According to r2SCAN+rVV10, thiophene adsorbed on clean Cu(111) (lateral cell area: 0.88 nm²) has a non-dissociative adsorption energy (negative if bound) of -0.84 eV.
At the DFT-HSE06 level, an O vacancy with added S near the interface of amorphous Al2O3 on amorphous InGaZn4O7 (0.2 Å into the amorphous Al2O3 from interface 1) (remark: one site in one model) shows a net spin magnetic moment in charge state +2 of 0.00 Bohr magnetons, a distance from the S atom to its nearest bonded neighbor, O, in the +2 charge state of 1.665 Å and an atomic charge of S in the intrinsic atomic orbital basis, charge state +2 of 0.14 e.
According to DFT-PBEsol, w-ZnO:Mg with Mg at 33.3% of cation sites ((0001) film, ε_xx = ε_yy = -1%, single SQS cell (Zn32Mg16O48), lowest unconstrained switching pathway found, 48 f.u. switched) (remark: not checked against measurements) has a polarisation switching barrier of 56.8 meV per formula unit.
According to rev-vdW-DF2, Al(NMe2)3 adsorbed on Ir(111), with a quarter layer of O in fcc hollows (2×2) (0.98 intact molecules per nm²) (remark: not checked against measurements; counts from the monomer, though the vapour can be largely dimers) has an E_slab+ads − E_slab − E_ads,free of -3.07 eV.
At the HSE06+D3(BJ)//r2SCAN+rVV10 level, Sb_2/ML-MoS2 (ML = monolayer) (unreacted with the surface) (remark: the same calculation in r2SCAN+rVV10 missed its lab check) shows an energy of the heaped or upright form less the flat-lying form of 0.15 eV.
At the DFT-HSE06 level, P on the Ga site (PGa) in gallium monophosphide (lowest-energy configuration for each charge state) (remark: not checked against measurements) shows a relaxation volume ΔV_rel of the 0 charge state of -1.6 Å^3, a slope of the defect formation energy versus biaxial strain in the (001) plane (tensile positive) for charge state 0 of 10 meV/%, a lowest slope of formation energy vs. tensile strain among defect orientations, uniaxial stress along [110], charge 0 of -27 meV/% and a rate of change of the formation energy with uniaxial-stress tensile strain along [110], q = 0, highest value over orientations of 36 meV/%.
According to r2SCAN+rVV10//rev-vdW-DF2, Al(CH3) overlayer on Ni(111) (simulation cell of 0.85 nm² in the surface plane) (remark: not checked against measurements) has an average formation energy per adsorbed species at 1.2 per square nanometre, referred to solid aluminum and the gases CH4 and H2 of -0.79 eV, an average formation energy per adsorbed species at 3.5 per square nanometre, referred to solid aluminum and the gases CH4 and H2 of -0.90 eV, an average formation energy per adsorbed species at 4.7 per square nanometre, referred to solid aluminum and the gases CH4 and H2 of -0.92 eV, an average formation energy per adsorbed species at 5.9 per square nanometre, referred to solid aluminum and the gases CH4 and H2 of -0.95 eV, an average formation energy per adsorbed species at 7.1 per square nanometre, referred to solid aluminum and the gases CH4 and H2 of -0.96 eV and an average formation energy per adsorbed species at 8.3 per square nanometre, referred to solid aluminum and the gases CH4 and H2 of -0.91 eV.
At the r2SCAN+rVV10 + harmonic transition-state theory on rescaled r2SCAN geometries and vibrations level, F hopping between interstitial positions in titanium monosilicide (Pnma, No. 62) ([001] direction, where diffusivity is lowest) (remark: not checked against measurements; most of the impurity would be trapped at vacancies, so a measured diffusivity would be lower) shows a log10 of the diffusion coefficient in m²/s at 100 °C of -27.4, a log10 of the diffusion coefficient in m²/s at 400 °C of -17.9, a log10 of the diffusion coefficient in m²/s at 800 °C of -13.5, an Arrhenius activation energy E_a of diffusion at 400 °C of 1.58 eV and a base-10 logarithm of the Arrhenius prefactor for diffusion in m²/s at 400 °C of -6.1.
According to r2SCAN on r2SCAN+rVV10 geometries, an O atom (bonded to H, and to 2 Al and Ni of the surface) of intact adsorbed OH on bare (110) face of NiAl (adsorbed at a surface density of 1.08 × 10¹⁴ per cm²) has a Bader effective charge of oxygen in the ground state of -1.54 e, a Bader charge on core-ionised O, counting the hole's positive charge of -1.23 e and a screening electrons gained by the adsorbate with the core hole (Bader count, which overstates charge transfer) of 0.36.
According to DFT-r2SCAN, an O atom (bonded to 1 Ga and 2 Zn; 3.77 Å from the defect) at interstitial H (charge -1; as a hydroxyl; nearest metals Zn at 2.4 Å, Zn at 2.4 Å, Zn at 2.6 Å, Zn at 2.6 Å and Zn at 2.7 Å) in a-GaZnO (Ga:Zn = 1:5) (remark: not checked against measurements; a learned potential made the glass; metals trap two of the electrons, and in HSE06 such forms are almost never as stable as charge +1; includes a lasting rearrangement of the glass; without the cell's charged background, about 0.2 eV higher per unit of positive charge; with the core hole its sign may differ) has an initial-state contribution to the O 1s binding energy shift from the average over O atoms in the defect-free film of -0.36 eV and an initial-state ΔBE(O 1s) vs. the same atom without the defect of 0.05 eV.
At the DFT-r2SCAN level, Ag hopping between interstitial positions in monoclinic hafnium(IV) oxide (P21/c, No. 14) (path: the lowest for long-range travel, charge +1) (remark: a rival form or path lies close; not checked against measurements) shows an E_m(ΔV/V_0 = -1.5%, hydrostatic strain) of 2.720 eV, an E_m(ΔV/V_0 = +1.5%, hydrostatic strain) of 2.497 eV, a migration barrier E_m (ε_biaxial = -2%, (001) plane) of 2.888 eV, a migration energy at -1% strain under uniaxial stress along [100] of 2.650 eV and a migration energy at +1% strain under uniaxial stress along [100] of 2.576 eV.
At the LAK on r2SCAN geometries level, an H atom (of a hydroxyl; nearest O at 0.984 and 1.90 Å; its O has Zn at 1.99 Å (which has 4 O), Zn at 2.04 Å (5 O), Zn at 2.14 Å (5 O)) at interstitial H (charge +1; as a hydroxyl; nearest metals Zn at 2.3 Å, Zn at 2.4 Å, Zn at 2.4 Å, Zn at 2.6 Å and Zn at 2.7 Å) in non-crystalline In–Ga–Zn oxide with [In]:[Ga]:[Zn] = 1:1:4 (remark: such values missed their lab check, which had only other elements; a learned potential made the glass; includes a lasting rearrangement of the glass) shows a ²H quadrupole coupling constant C_Q of 0.236 MHz and an asymmetry parameter η of the electric field gradient tensor of 0.06.
At the r2SCAN+rVV10 with HSE06 band edges + a polaron self-interaction correction level, Al on B's site in h-BN (P63/mmc) (remark: may be too deep; the host's gap may be too narrow; the carriers may be the host's own) shows an E(+/0) - E_VBM of 0.61 eV and an E_CBM - E(+/0) of 4.91 eV.
At the PBEsol on HSE06 geometries level, a substitutional Os impurity at the Ga site (OsGa) in indium gallium zinc oxide (P2/m, No. 10) (Ga and Zn ordered in rows, charge +3, spin 1, about Cs symmetry, nucleus: O with 1 Ga at 1.93 Å, 1 Os at 2.06 Å and 2 Zn at 2.10 Å, 2.06 Å from the atom with the most spin) shows an a_iso(¹⁷O) of 1.65 MHz, a ¹⁷O anisotropic hfi parameter (A∥ − a)/2 of 1.46 MHz and a Voronoi spin population of the atom of 0.041 electrons.
According to PBE0-D3(BJ), the gas-phase reaction [InMe2(OMe)]2 → 2 InMe2(OMe) (remark: not checked against measurements) has a heat of dissociation at 298 K of 196.2 kJ/mol and a ΔS_rxn at 298 K and 1 bar of 200 J/(mol K).
According to PBE0-D3(BJ)/SMD//B3LYP-D4, Ge-Ge bond cleavage in Ge(GeH3)2F-GeH3 (a cluster model of germanium) by HF2⁻ in aqueous solution (3 additional explicit water molecules, 1 M etchant, direct pathway without an adduct, not the lowest path found) (remark: this method missed its lab check; ωB97M-V's barriers for Ge and SiGe are far above those from measured etch rates) has an effective activation Gibbs energy at 25 °C (maximum rise above the lowest preceding minimum, reactants included) of 145.3 kJ/mol.